We ran HSE06-D3(BJ)//r2SCAN+rVV10 on the etch step (*O)2ZrF2 + HF(g) → (*O)ZrF3···*OH (HF adding across the Zr-O back bond; once the site has reacted with 1 HF; Zr in place of the reacting Si atom; the site also has a dative bond to *OH) on hydroxylated low-cristobalite SiO$_2$(101) with 4.9 non-geminal silanols per nm² (1.63 nm² cell) (remark: r2SCAN+rVV10 missed its lab check on barriers) and found that its activation barrier (from the adsorbed state) is 0.21 eV, its transition-state energy (relative to the separated reactants) is -0.34 eV and its reverse barrier is 0.30 eV. We ran HSE06-D3(BJ)//r2SCAN+rVV10 on the reaction Si2H6(g) → Si2H5* + H* (dissociative adsorption) at the two atoms of one dimer (bare Ge and bare Ge) on clean Si(001)-2×1 with its top two layers of Ge (2.36 nm² cell) (remark: r2SCAN+rVV10 missed its lab check on barriers) and found that its activation barrier (from the adsorbed state) is 0.59 eV, its transition-state energy (relative to the separated reactants) is -0.15 eV, its reverse barrier is 1.79 eV and its overall barrier (largest rise from any state to a later one) is 0.59 eV. We ran optB88-vdW//r2SCAN+rVV10 on the reaction Mo(cht)(CO)3 → Mo(cht)(CO)2* + CO (Mo(cht)(CO)3 = tricarbonyl(cycloheptatriene)molybdenum) on 2×1-reconstructed Si(100) with both atoms of each dimer terminated by one H apiece (1.18 nm² cell) (remark: r2SCAN+rVV10 missed its lab check on barriers) and found that its activation barrier (from the adsorbed state) is 1.53 eV and its transition-state energy (relative to the separated reactants) is 0.82 eV. When the reaction N-SiH2Cl* + NH3 → N-SiH2(NH2)* + HCl (co-reactant's ligand exchange; following N-H* + SiH2Cl2 → N-SiH2Cl* + HCl; the grafted Si is bonded to one NH of the surface) on β-Si$_3$N$_4$(0001) with mixed NH$_2$ (6.0 per nm²) and NH (6.0 per nm²) termination (1.50 nm² cell) is calculated with r2SCAN+rVV10 (remark: this method missed its lab check on barriers), the activation barrier (from the adsorbed state) is 0.50 eV, the transition-state energy (relative to the separated reactants) is 0.18 eV, the reverse barrier (from an intermediate) is 0.32 eV and the overall barrier (largest rise from any state to a later one, desorption included) is 0.92 eV.